Ba₂Si₆Sr (space group R-3) by PBEsol => energy of formation -0.4 eV/atom
N₃TaV₂ (space group P4/mmm) by PBEsol => energy of formation -0.7 eV/atom
Cu₂Lu₂S₅SeSr₂ (space group Cm) by HSE06 => energy of formation -1.9 eV/atom
RhSiV₆ (space group Pm-3) by r2SCAN => energy of formation -0.4 eV/atom
FeTi₂V₃ (space group R-3m) by HSE06 => energy of formation 0.0 eV/atom
YInS3 (space group R3c) by SevenNet-0 (machine-learned potential) => energy of formation -1.3 eV/atom
F₆NO₂Pt (space group Cmmm) by r2SCAN+rVV10 => energy of formation -1.1 eV/atom
Co₂Ge₂La (space group I4/mmm) by r2SCAN => energy of formation -0.5 eV/atom
CaAuAl (space group P-62m) by PET-MAD-S 1.6 (machine-learned potential) => energy of formation -0.7 eV/atom
Ge₆S₃Se₂Te (space group C2/m) by PET-MAD-S 1.6 (machine-learned potential) => energy of formation -0.1 eV/atom
CN₂NbTa₂ (space group Imm2) by SevenNet-0 (machine-learned potential) => energy of formation -0.7 eV/atom
AgHg2GaS4 (space group I-42m) by r2SCAN+SOC => energy of formation -0.5 eV/atom
Ba₂Pd₂SeTe (space group C2/m) by optB88-vdW (remark: doubtful: it includes the strain energy of another functional's geometry) => energy of formation -1.3 eV/atom
InGa3P3Sb (space group R3m) by PET-OMAD-S (machine-learned potential) => energy of formation -0.2 eV/atom
P₂V (space group C2/m) by PBEsol => energy of formation -0.7 eV/atom
LiNOZr (space group Pmmn) by r2SCAN => energy of formation -2.4 eV/atom